r2SCAN predicts that CuAu2AsSe4 (I-42m) (remark: doubtful: the cell and its end members may not have kept one structure) has a mixing energy relative to Cu3AsSe4 and Au3AsSe4 in the I-42m structure of 16.16 meV atom⁻¹.